With DFT (r2SCAN), we obtain for the Na<sub>Ca</sub>-Na<sub>Ca</sub> complex in CaF<sub>2</sub> (calcium fluoride) (space group Fm-3m, No. 225) (ground-state structure at each charge state q) (remark: the supercell may bias an open shell's anisotropy; not checked against measurements) a P<sub>min</sub> (q = -1, E<sub>F</sub> at VBM), lowest principal value of the elastic dipole tensor P<sub>ij</sub> (P > 0 for expansion) of -1.6 eV, an intermediate principal value of the force dipole tensor (elastic dipole, positive for dilation of the crystal) in the -1 charge state, E<sub>F</sub> at the valence band top of 3.7 eV and a P<sub>max</sub>(q = -1, E<sub>F</sub> = E<sub>VBM</sub>), largest eigenvalue of the elastic dipole tensor (positive = expansion) of 3.7 eV.